Calculated properties

Stillinger-Weber (force field) predicts that CdHg3Te4 in Pmn21 (-0.75% biaxial strain in the (001) plane) has a strain energy per atom of 0.854 meV/atom and an average in-plane stress (σ_xx + σ_yy)/2 (tensile > 0) of -0.545 GPa.

SevenNet-l3i5+D3(BJ) (machine-learned potential) gives S₄SnTe in #2 (biaxial ε_∥ = +0.5%, (100) plane) a strain energy per atom of 0.218 meV/atom and an average in-plane stress (σ_xx + σ_yy)/2 (tensile > 0) of 0.298 GPa.

PBEsol predicts that BaAl2O4 in P6322 (-2.4% biaxial strain in the (0001) plane) has a strain energy per atom of 10.48 meV/atom and an average in-plane stress (σ_xx + σ_yy)/2 (tensile > 0) of -4.791 GPa.

EAM (force field) gives Fe₃Ni₇PdPt in #47 (under +1.8% shear between [010] and [001]) a strain energy per atom of 1.238 meV/atom and a shear stress component of 1.889 GPa.

PET-OMAD-S (machine-learned potential) predicts that Ir₇Pt in #42 (-3% [001] uniaxial strain) has a strain energy per atom of 22.90 meV/atom and a σ (uniaxial, tension positive) of -17.82 GPa.

PET-MAD-S 1.6+D3(BJ) (machine-learned potential) gives Au₂Cl₈CsK in #5 (under +3% shear between [010] and [001]) a strain energy per atom of 0.934 meV/atom and a shear stress component of 0.334 GPa.

LDA gives CrF6 in R-3 (+1.5% biaxial strain in the (11-20) plane, other dimensions held) a strain energy per atom of 1.037 meV/atom and an average in-plane stress (σ_xx + σ_yy)/2 (tensile > 0) of 0.945 GPa.

PET-MAD-S 1.6 (machine-learned potential) predicts that OTi₆ in #162 (biaxial ε_∥ = -2.4%, (112̄0) plane) has a strain energy per atom of 11.91 meV/atom and an average in-plane stress (σ_xx + σ_yy)/2 (tensile > 0) of -5.261 GPa.

MACE-MPA-0 (machine-learned potential) gives Al₂LaO₆Sc in #44 (biaxial ε_∥ = +0.8%, (001) plane) a strain energy per atom of 1.488 meV/atom and an average in-plane stress (σ_xx + σ_yy)/2 (tensile > 0) of 2.787 GPa.

r²SCAN gives GeSi2 in P-3m1 (-2.4% biaxial strain in the (0001) plane) a strain energy per atom of 18.54 meV/atom and an average in-plane stress (σ_xx + σ_yy)/2 (tensile > 0) of -6.022 GPa.

r2SCAN+D3(BJ) predicts that Sc₆SnTe₁₀ in #166 (biaxial ε_∥ = +1.5%, (0001) plane) has a strain energy per atom of 3.583 meV/atom and an average in-plane stress (σ_xx + σ_yy)/2 (tensile > 0) of 1.243 GPa.

PBEsol gives AlAs₄In₄P in #8 (biaxial ε_∥ = +2%, (001) plane) a strain energy per atom of 6.294 meV/atom and an average in-plane stress (σ_xx + σ_yy)/2 (tensile > 0) of 1.879 GPa.